We ran PBEsol+D3(BJ) on P substituting for S in BaAg2SiSTe3 (P1) (1 in 4) (remark: doubtful: it includes the strain energy of another functional's geometry) and found that its energy of substitution is 1.8 eV.
When trigonal GeHgS (#156) is calculated with MS1 (remark: doubtful: it includes the strain energy of another functional's geometry), the ΔEf is -0.1 eV atom⁻¹.
When KGaH2 (Cmcm) is calculated with r2SCAN+D3(BJ)-ATM+SOC, the electron effective mass is 0.14 mₑ.
We ran PET-OMAD-S (machine-learned potential) on the Zn_Cd defect (site 1 of 2) in monoclinic CdHg2Te3 (#6) (substituted fraction x = 1/4) and found that its energy of substitution is 0.0 eV.